Compound  Space group  Case  Method  Remark  Result
wurtzite AlN  P6_3mc, hexagonal  Si-on-Al substitution (Si_Al), +1 charge state, 1 × 10²⁰ defects per cm³, excluding phonon scattering by free carriers  r²SCAN + T-matrix and Boltzmann transport  this method missed its lab check on dopants that give free carriers; the defect's scattering is probably a little low  mean phonon scattering rate at 2 THz due solely to defect-induced IFC changes 0.021 ns⁻¹; mean phonon scattering rate at 3 THz due solely to defect-induced IFC changes 0.12 ns⁻¹; mean phonon scattering rate at 4 THz due solely to defect-induced IFC changes 0.46 ns⁻¹; mean phonon scattering rate at 6 THz due solely to defect-induced IFC changes 3.4 ns⁻¹; mean phonon scattering rate at 8 THz due solely to defect-induced IFC changes 22 ns⁻¹; mean phonon scattering rate at 12 THz due solely to defect-induced IFC changes 22 ns⁻¹
beta-Ga2O3  C2/m, monoclinic  Be-on-Ga substitution (Be_Ga), tetrahedrally coordinated Ga site, charge state -1, free-carrier scattering neglected, defect concentration 1 × 10²⁰ cm⁻³  PBEsol (partly with r²SCAN force constants) + T-matrix and Boltzmann transport  the same calculation in r2SCAN missed its lab check on dopants that give free carriers; the defect's scattering is probably a little low; the change in the bonds probably reaches beyond the atoms calculated; the longest shear waves are probably too slow  mean phonon scattering rate at 1 THz due solely to defect-induced IFC changes 0.053 ns⁻¹
alpha-Al2O3  -  Y-on-Al substitution (Y_Al), 1 × 10²⁰ neutral defects per cubic centimeter  HSE06 (partly with r²SCAN force constants) + T-matrix and Boltzmann transport  the same calculation in r2SCAN missed its lab check  mean phonon scattering rate at 2 THz due solely to defect-induced IFC changes 0.64 ns⁻¹; mean phonon scattering rate at 3 THz due solely to defect-induced IFC changes 3.8 ns⁻¹; mean phonon scattering rate at 4 THz due solely to defect-induced IFC changes 17 ns⁻¹; mean phonon scattering rate at 6 THz due solely to defect-induced IFC changes 150 ns⁻¹; mean phonon scattering rate at 8 THz due solely to defect-induced IFC changes 130 ns⁻¹; mean phonon scattering rate at 12 THz due solely to defect-induced IFC changes 150 ns⁻¹
4H-SiC  P6_3mc, hexagonal  W interstitial (W_i), 4H stacking, 1 × 10²⁰ uncharged defects per cubic centimetre  r²SCAN + T-matrix and Boltzmann transport  this method missed its lab check  mean phonon scattering rate at 2 THz due solely to defect-induced IFC changes 0.20 ns⁻¹; mean phonon scattering rate at 3 THz due solely to defect-induced IFC changes 1.2 ns⁻¹; mean phonon scattering rate at 4 THz due solely to defect-induced IFC changes 5.2 ns⁻¹; mean phonon scattering rate at 6 THz due solely to defect-induced IFC changes 130 ns⁻¹; mean phonon scattering rate at 8 THz due solely to defect-induced IFC changes 180 ns⁻¹; mean phonon scattering rate at 12 THz due solely to defect-induced IFC changes 210 ns⁻¹
bixbyite In2O3  -  Sc-on-In substitution (Sc_In), In site with C2 symmetry, neutral charge state, defect concentration 1 × 10²⁰ cm⁻³  PBEsol (partly with r²SCAN force constants) + T-matrix and Boltzmann transport  the same calculation in r2SCAN missed its lab check  mean phonon scattering rate at 0.5 THz due solely to defect-induced IFC changes 0.00049 ns⁻¹; mean phonon scattering rate at 1 THz due solely to defect-induced IFC changes 0.011 ns⁻¹; mean phonon scattering rate at 1.5 THz due solely to defect-induced IFC changes 0.078 ns⁻¹; mean phonon scattering rate at 2 THz due solely to defect-induced IFC changes 0.33 ns⁻¹; mean phonon scattering rate at 3 THz due solely to defect-induced IFC changes 1.7 ns⁻¹; mean phonon scattering rate at 4 THz due solely to defect-induced IFC changes 3.9 ns⁻¹
C  Fd-3m, cubic  Zn at a substitutional site (Zn_C), -2 charge state, 1 × 10²⁰ defects per cm³, excluding phonon scattering by free carriers  HSE06 (partly with r²SCAN force constants) + T-matrix and Boltzmann transport  the same calculation in r2SCAN missed its lab check on dopants that give free carriers; from a small supercell, whose images affect the defect strongly  mean phonon scattering rate at 4 THz due solely to defect-induced IFC changes 0.14 ns⁻¹; mean phonon scattering rate at 6 THz due solely to defect-induced IFC changes 0.76 ns⁻¹; mean phonon scattering rate at 8 THz due solely to defect-induced IFC changes 2.7 ns⁻¹; mean phonon scattering rate at 12 THz due solely to defect-induced IFC changes 25 ns⁻¹; mean phonon scattering rate at 16 THz due solely to defect-induced IFC changes 190 ns⁻¹; mean phonon scattering rate at 24 THz due solely to defect-induced IFC changes 98 ns⁻¹
ZnInGaO4  R3m  Co on Ga's site, ordered model, neutral, 2 unpaired electrons, 1e20 defects/cm³  PBEsol (partly with r²SCAN force constants) + T-matrix and Boltzmann transport  the same calculation in r2SCAN missed its lab check; leaves out scattering by the defect's spin or reorientation; the real, disordered material conducts heat much less well  mean phonon scattering rate at 0.5 THz due solely to defect-induced IFC changes 0.0022 ns⁻¹; mean phonon scattering rate at 1 THz due solely to defect-induced IFC changes 0.029 ns⁻¹; mean phonon scattering rate at 1.5 THz due solely to defect-induced IFC changes 0.14 ns⁻¹; mean phonon scattering rate at 2 THz due solely to defect-induced IFC changes 0.43 ns⁻¹; mean phonon scattering rate at 3 THz due solely to defect-induced IFC changes 8.1 ns⁻¹; mean phonon scattering rate at 4 THz due solely to defect-induced IFC changes 8.0 ns⁻¹
c-Si  -  Cu at a substitutional site (Cu_Si), -1 charge state, 1 × 10²⁰ defects per cm³, excluding phonon scattering by free carriers  HSE06 (partly with r²SCAN force constants) + T-matrix and Boltzmann transport  the same calculation in r2SCAN missed its lab check on dopants that give free carriers; rough, as its electronic state depends on the k-points; the force constants are rough  mean phonon scattering rate at 1 THz due solely to defect-induced IFC changes 1.7 ns⁻¹; mean phonon scattering rate at 1.5 THz due solely to defect-induced IFC changes 15 ns⁻¹; mean phonon scattering rate at 2 THz due solely to defect-induced IFC changes 130 ns⁻¹; mean phonon scattering rate at 3 THz due solely to defect-induced IFC changes 220 ns⁻¹; mean phonon scattering rate at 4 THz due solely to defect-induced IFC changes 140 ns⁻¹; mean phonon scattering rate at 6 THz due solely to defect-induced IFC changes 100 ns⁻¹
beta-Si3N4  -  Cr-on-Si substitution (Cr_Si), charge state 0, 2 unpaired spins, defect concentration 1e20 cm⁻³  PBEsol (partly with r²SCAN force constants) + T-matrix and Boltzmann transport  the same calculation in r2SCAN missed its lab check; leaves out scattering by the defect's spin or reorientation; this method makes the pure crystal's conductivity far too high  mean phonon scattering rate at 2 THz due solely to defect-induced IFC changes 0.49 ns⁻¹; mean phonon scattering rate at 3 THz due solely to defect-induced IFC changes 4.6 ns⁻¹; mean phonon scattering rate at 4 THz due solely to defect-induced IFC changes 8.4 ns⁻¹; mean phonon scattering rate at 6 THz due solely to defect-induced IFC changes 73 ns⁻¹; mean phonon scattering rate at 8 THz due solely to defect-induced IFC changes 93 ns⁻¹; mean phonon scattering rate at 12 THz due solely to defect-induced IFC changes 67 ns⁻¹
wurtzite ZnO  -  F-on-O substitution (F_O), +1 charge state, 1 × 10²⁰ defects per cm³, excluding phonon scattering by free carriers  HSE06 (partly with r²SCAN force constants) + T-matrix and Boltzmann transport  the same calculation in r2SCAN missed its lab check on dopants that give free carriers; the defect's scattering is probably a little low  mean phonon scattering rate at 1.5 THz due solely to defect-induced IFC changes 0.47 ns⁻¹; mean phonon scattering rate at 2 THz due solely to defect-induced IFC changes 2.6 ns⁻¹; mean phonon scattering rate at 3 THz due solely to defect-induced IFC changes 37 ns⁻¹; mean phonon scattering rate at 4 THz due solely to defect-induced IFC changes 32 ns⁻¹
zinc-blende GeSi  F-43m  Ni on Ge's site, ordered model, neutral, 1e20 defects/cm³  r²SCAN + T-matrix and Boltzmann transport  this method missed its lab check; rough, as its electronic state depends on the k-points; the real, disordered material conducts heat much less well  mean phonon scattering rate at 0.5 THz due solely to defect-induced IFC changes 1.3 ns⁻¹; mean phonon scattering rate at 1 THz due solely to defect-induced IFC changes 170 ns⁻¹; mean phonon scattering rate at 1.5 THz due solely to defect-induced IFC changes 150 ns⁻¹; mean phonon scattering rate at 2 THz due solely to defect-induced IFC changes 120 ns⁻¹; mean phonon scattering rate at 3 THz due solely to defect-induced IFC changes 79 ns⁻¹; mean phonon scattering rate at 4 THz due solely to defect-induced IFC changes 88 ns⁻¹
BN  F-43m  interstitial C, charge +1, 1 unpaired electron, no free-carrier scattering, 1e20 defects/cm³  r²SCAN + T-matrix and Boltzmann transport  this method missed its lab check on dopants that give free carriers; the defect's scattering is probably a little low; leaves out scattering by the defect's spin or reorientation  mean phonon scattering rate at 3 THz due solely to defect-induced IFC changes 0.29 ns⁻¹; mean phonon scattering rate at 4 THz due solely to defect-induced IFC changes 1.0 ns⁻¹; mean phonon scattering rate at 6 THz due solely to defect-induced IFC changes 7.2 ns⁻¹; mean phonon scattering rate at 8 THz due solely to defect-induced IFC changes 38 ns⁻¹; mean phonon scattering rate at 12 THz due solely to defect-induced IFC changes 170 ns⁻¹; mean phonon scattering rate at 16 THz due solely to defect-induced IFC changes 110 ns⁻¹
diamond-cubic Ge  Fd-3m  Sb on Ge's site, charge +1, no free-carrier scattering, 1e20 defects/cm³  HSE06 (partly with r²SCAN force constants) + T-matrix and Boltzmann transport  the same calculation in r2SCAN missed its lab check on dopants that give free carriers  mean phonon scattering rate at 0.5 THz due solely to defect-induced IFC changes 0.00093 ns⁻¹; mean phonon scattering rate at 1 THz due solely to defect-induced IFC changes 0.019 ns⁻¹; mean phonon scattering rate at 1.5 THz due solely to defect-induced IFC changes 0.18 ns⁻¹; mean phonon scattering rate at 2 THz due solely to defect-induced IFC changes 2.6 ns⁻¹; mean phonon scattering rate at 3 THz due solely to defect-induced IFC changes 4.4 ns⁻¹; mean phonon scattering rate at 4 THz due solely to defect-induced IFC changes 1.4 ns⁻¹
ZB InAs  -  Y-on-In substitution (Y_In), 1 × 10²⁰ neutral defects per cubic centimeter  PBEsol (partly with r²SCAN force constants) + T-matrix and Boltzmann transport  the same calculation in r2SCAN missed its lab check; the host's gap nearly or wholly closes in this functional  mean phonon scattering rate at 0.5 THz due solely to defect-induced IFC changes 0.46 ns⁻¹; mean phonon scattering rate at 1 THz due solely to defect-induced IFC changes 31 ns⁻¹; mean phonon scattering rate at 1.5 THz due solely to defect-induced IFC changes 49 ns⁻¹; mean phonon scattering rate at 2 THz due solely to defect-induced IFC changes 26 ns⁻¹
MgO  Fm-3m  Mn on Mg's site, neutral, 5 unpaired electrons, 1e20 defects/cm³  r²SCAN + T-matrix and Boltzmann transport  this method missed its lab check; leaves out scattering by the defect's spin or reorientation  mean phonon scattering rate at 2 THz due solely to defect-induced IFC changes 0.024 ns⁻¹; mean phonon scattering rate at 3 THz due solely to defect-induced IFC changes 0.13 ns⁻¹; mean phonon scattering rate at 4 THz due solely to defect-induced IFC changes 0.44 ns⁻¹; mean phonon scattering rate at 6 THz due solely to defect-induced IFC changes 2.3 ns⁻¹; mean phonon scattering rate at 8 THz due solely to defect-induced IFC changes 15 ns⁻¹; mean phonon scattering rate at 12 THz due solely to defect-induced IFC changes 58 ns⁻¹
cubic BAs  F-43m, cubic  F-on-As substitution (F_As), neutral, F relaxed off-center, defect concentration 1 × 10²⁰ cm⁻³  r²SCAN + T-matrix and Boltzmann transport  this method missed its lab check  mean phonon scattering rate at 1.5 THz due solely to defect-induced IFC changes 2.7 ns⁻¹; mean phonon scattering rate at 2 THz due solely to defect-induced IFC changes 260 ns⁻¹; mean phonon scattering rate at 3 THz due solely to defect-induced IFC changes 41 ns⁻¹; mean phonon scattering rate at 4 THz due solely to defect-induced IFC changes 97 ns⁻¹; mean phonon scattering rate at 6 THz due solely to defect-induced IFC changes 81 ns⁻¹; mean phonon scattering rate at 8 THz due solely to defect-induced IFC changes 83 ns⁻¹
monoclinic HfO2  P21/c  P on Hf's site, charge +1, P relaxed off the site, no free-carrier scattering, 1e20 defects/cm³  PBEsol (partly with r²SCAN force constants) + T-matrix and Boltzmann transport  the same calculation in r2SCAN missed its lab check on dopants that give free carriers; the defect's scattering is probably a little low; the host's anharmonic force constants fit less well than usual  mean phonon scattering rate at 1.5 THz due solely to defect-induced IFC changes 26 ns⁻¹; mean phonon scattering rate at 2 THz due solely to defect-induced IFC changes 100 ns⁻¹; mean phonon scattering rate at 3 THz due solely to defect-induced IFC changes 120 ns⁻¹; mean phonon scattering rate at 4 THz due solely to defect-induced IFC changes 120 ns⁻¹; mean phonon scattering rate at 6 THz due solely to defect-induced IFC changes 130 ns⁻¹; mean phonon scattering rate at 8 THz due solely to defect-induced IFC changes 170 ns⁻¹
ZB GaAs  -  Na-on-Ga substitution (Na_Ga), -2 charge state, 1 × 10²⁰ defects per cm³, excluding phonon scattering by free carriers  PBEsol (partly with r²SCAN force constants) + T-matrix and Boltzmann transport  the same calculation in r2SCAN missed its lab check on dopants that give free carriers; the defect's scattering is probably a little low; rough, as an atom is too loosely held to be harmonic  mean phonon scattering rate at 0.5 THz due solely to defect-induced IFC changes 0.54 ns⁻¹; mean phonon scattering rate at 1 THz due solely to defect-induced IFC changes 370 ns⁻¹; mean phonon scattering rate at 1.5 THz due solely to defect-induced IFC changes 60 ns⁻¹; mean phonon scattering rate at 2 THz due solely to defect-induced IFC changes 86 ns⁻¹; mean phonon scattering rate at 3 THz due solely to defect-induced IFC changes 61 ns⁻¹; mean phonon scattering rate at 4 THz due solely to defect-induced IFC changes 32 ns⁻¹